ZrAuIn intermetallic (F4̄3m, #216), (210) face by r2SCAN meta-GGA → surface energy per unit area 1.76 J/m2
LiGeCl₃ (R3c, #161), (022̄1) face by r2SCAN+rVV10 → surface energy per unit area 0.22 J/m2